A Hf vacancy defect in hafnium zirconate (Pc) (polar orthorhombic phase, Hf and Zr in alternate (001) planes, charge -3, spin 1/2, about C1 symmetry, nucleus: Zr with 7 O at 2.00 to 2.31 Å, 2.14 Å from the atom with the most spin) was studied in HSE06 (remark: this charge is never the stable one; the isotropic part lacks core polarization), where its b(⁹¹Zr) (axial hf coupling, A∥ = a + 2b) equals -0.93 MHz. An O vacancy (charge +1) in amorphous mixed oxide of indium, gallium and zinc in the atomic proportions 1:1:4 was studied in r2SCAN (remark: not checked against measurements; a learned potential made the glass; such forms are almost never the stable ones; some sites may ionize in a larger cell), where its σ of the entire EPR pattern (In, Ga and H hfs), avg. of 21 sites equals 74.2 mT, its narrowest overall EPR linewidth (standard deviation) from In, Ga and H hyperfine interactions across 21 sites equals 3.4 mT, its highest root-mean-square width of the overall ESR hyperfine envelope from In, Ga and H nuclei among 21 sites equals 402.8 mT and its 1σ variation in the total rms hyperfine broadening of the ESR spectrum by In, Ga and H nuclei over 21 sites equals 92.3 mT. the reaction Rh(CH2CHCH2)3(g) + Al(C2H5)3(g) → RhAl(s) + 5/2 CH3CHCH2(g) + 15/4 C2H4(g) was studied in r²SCAN+rVV10//rev-vdW-DF2 (remark: this method missed its lab check, putting depositions too far uphill), where its ZPE-uncorrected reaction energy (electronic energies only) equals -0.95 eV, its free energy of reaction, ΔGr, at 200 °C and a partial pressure of 1 bar for each gas equals -4.29 eV, its free energy of reaction, ΔGr, at 300 °C and a partial pressure of 1 bar for each gas equals -4.93 eV and its free energy of reaction, ΔGr, at 400 °C and a partial pressure of 1 bar for each gas equals -5.56 eV. the aqueous equilibrium [Fe(CN)4(H2O)2]²⁻ + CN⁻ ⇌ [Fe(CN)5(H2O)]³⁻ + H2O (ligand, in any protonation state: cyanide) was studied in ωB97M-V/SMD//B3LYP-D4 with 12 explicit outer waters (remark: this method missed its lab check; the method's mean absolute error on like measurements is 1.8 log units; a species may have a lower form), where its decadic logarithm of the complexation constant at 25 °C equals 8.4 and its standard Gibbs free energy of reaction at 25 °C equals -47.9 kJ mol⁻¹.